Calculated properties

Task: estimate the ωB97X-D3(BJ) result for the product complex of the gas-phase reaction HfCp2Cl2 + Si(OH)2(OSiH3)2 → Hf(OSi(OH)(OSiH3)2)CpCl2 + CpH (singlet; second reactant: a molecular model of a geminal silanol; surface modeled: silica).
Answer: molar entropy at 298 K and 1 bar referenced to the isolated reactants -183.8 J/(mol K) and Hirshfeld group charge Q of the atoms originating from the first reactant 0.26 e

Task: estimate the ωB97X-D3(BJ) result for the reactant complex of the gas-phase protolysis Ru(dmpd)2 + HCOOH → Ru(HCOO)(dmpd) + Hdmpd (singlet; Hdmpd: 2,4-dimethyl-1,3-pentadiene, dmpd: 2,4-dimethylpentadienyl).
Answer: molar entropy at 298 K and 1 bar referenced to the isolated reactants -148.9 J/(mol K) and Hirshfeld group charge Q of the atoms originating from the first reactant 0.06 e

Q: What does ωB97X-D3(BJ) give for an intermediate of the gas-phase reaction Hf(N(CH3)2)3Cp + HOSiH2OSiH2OH → Hf(OSiH2OSiH2OH)(N(CH3)2)3 + CpH (singlet, whose only reacting bonds are the old H-O and the new Hf-O and the new H-C, off the path; path: proton relay through the neighboring OH; second reactant: a molecular model of a pair of neighbouring silanols; surface modeled: silica)?
A: The molar entropy at 298 K and 1 bar referenced to the isolated reactants is -200.3 J/(mol K), the length of the extra hafnium-oxygen bond connecting the two reaction partners is 2.02 Å, the bond order (Mayer) of the additional Hf···O bonding interaction between the reactants is 0.81 and the Hirshfeld group charge Q of the atoms originating from the first reactant is 0.18 e.

Task: estimate the ωB97X-D3(BJ) result for the reactant complex of the gas-phase oxidative addition Rh(C2H4)(acac) + CH3CH2I → Rh(C2H4)(C2H5)(acac)I (singlet; acac: acetylacetonate).
Answer: molar entropy at 298 K and 1 bar referenced to the isolated reactants -171.9 J/(mol K) and Hirshfeld group charge Q of the atoms originating from the first reactant -0.21 e